Computed values

[mBJ] MgSr2AsPO8 in R3m, no. 160: hole mass (harmonic mean over directions) = 6.551 m_e
[DFT (PBEsol)] GaIr2LaSi in I4mm, no. 107: lowest optical phonon at the zone centre (negative if imaginary) = 114.0 cm⁻¹
[PET-OMat-S (machine-learned potential)] TiPt2Si6 in P-3m1 (remark: without LO-TO splitting): highest zone-center phonon = 353 cm⁻¹
[MS1] BeCd5S3Se3 in P3m1, no. 156: electron effective mass = 0.15 electron masses
[PBEsol+DMFT] Hf3Mn2Pd in P4/mmm, +1% biaxial strain in the (110) plane: computed band gap = 0.00 eV
[DFT (r2SCAN)] vacancy-ordered double perovskite Rb2SeBr6, under uniaxial strain of +2.4% in the [111] direction, other dimensions fixed: energy relative to the unstrained cell = 1.288 meV/atom, uniaxial stress, positive in tension = 0.558 GPa
[DFT (LDA)] Sr2SiPtO6 in I4/m, no. 87 (remark: doubtful: it includes the strain energy of another functional's geometry): formation energy = -2.47 eV per atom
[DFT (PBEsol)] In4CSeS in Imma, no. 74: volume = 23.3 Å³ per atom
[r²SCAN+D3(BJ)] TiTeSe2 in Pm, no. 6, +1.2% axial strain in the [100] direction: lattice constant a = 5.561 Å, lattice constant b = 3.565 Å, lattice constant c = 9.520 Å, density = 5.937 g/cm³, mean distance to the nearest neighbour = 2.573 Å, shortest distance from Ti to its first shell of neighbours = 2.587 Å
[PET-OMAD-S (machine-learned potential)] InAg2AuSc4 in R-3m, no. 166: shear modulus (Hill average) = 32.32 GPa, Young's modulus (Hill average) = 86.44 GPa, elastic constant C11 = 141.8 GPa, elastic constant C12 = 71.29 GPa, elastic constant C13 = 51.89 GPa, elastic constant C33 = 162.8 GPa
[DFT (PBEsol)] PbNbTiHf in P4mm, no. 99 (remark: without LO-TO splitting): highest zone-center phonon = 247 cm⁻¹
[DFT (PBEsol)] PbPdMgLi in F-43m, no. 216: density of states within about 0.2 eV of the Fermi level = 0.274 states/eV per atom, mean Fermi velocity = 9.464 10⁵ m/s, shear modulus (Hill average) = 29.39 GPa, Young's modulus (Hill average) = 77.26 GPa, elastic constant C11 = 86.26 GPa, elastic constant C12 = 61.01 GPa
[r²SCAN+rVV10] CdMo3 in Pm-3n, no. 223: density of states within about 0.2 eV of the Fermi level = 0.560 states/eV per atom
[DFT (PBEsol)] SnPd5 in C2/m, no. 12: formation energy = -0.38 eV per atom
[DFT (r2SCAN)] AgCu in Pmma, no. 51, with the lattice vectors of AgAu (remark: doubtful): mean Fermi velocity = 10.64 10⁵ m/s
[BLYP] OsNaCsO4 in I-4, no. 82: shear modulus (Hill average) = 5.96 GPa, Young's modulus (Hill average) = 15.62 GPa, elastic constant C11 = 27.06 GPa, elastic constant C12 = 4.19 GPa, elastic constant C13 = 9.40 GPa
[DFT (PBEsol)] PdUAs2 in P4/nmm, no. 129: magnetic moment = 0.30 μB per atom
[PBEsol+DMFT] C54-titanium disilicide: largest lasting moment of a d shell in the paramagnet = 0.075 μB, largest instantaneous moment of a d shell = 1.637 μB, mass enhancement of the quasiparticles = 1.095
[DFT (r2SCAN)] Pb2HgSnTeSe3 in Pm, at 6 GPa: lattice constant a = 7.301 Å, lattice constant b = 4.160 Å, lattice constant c = 7.344 Å, density = 8.738 g/cm³, mean distance to the nearest neighbour = 2.892 Å, shortest distance from Te to its first shell of neighbours = 2.907 Å
[PET-MAD-S 1.6 (machine-learned potential)] Ti2TaMoC3 in P-1, P-1 order with 80% unlike pairs: formation energy = -0.73 eV per atom
[DFT (LDA)] C2Cl4N3P in Cmcm, no. 63, +1.5% equibiaxial strain in (010), other strain components zero: energy relative to the unstrained cell = 0.775 meV/atom, mean in-plane stress, positive in tension = 0.432 GPa
[DFT (r2SCAN)] AlFe2V in Fm-3m, no. 225, +1% (001) biaxial strain (remark: without LO-TO splitting): highest zone-center phonon = 391 cm⁻¹
[hybrid DFT (HSE06)] Ti3Ba4Se10 in I4/mmm, no. 139: density of states within about 0.4 eV of the Fermi level = 0.119 states/eV per atom
[DFT (LDA)] Ta2Co2Al in P4/mbm: density of states within about 0.2 eV of the Fermi level = 0.595 states/eV per atom